Crystal	Space group	Case	Theory	Strain energy per atom [meV atom⁻¹]	Average in-plane stress (σxx + σyy)/2 (tensile > 0) [GPa]
Tl2SnCl6	Fm-3m	+1.5% biaxial strain parallel to (001), zero out-of-plane strain	LDA	2.020	0.819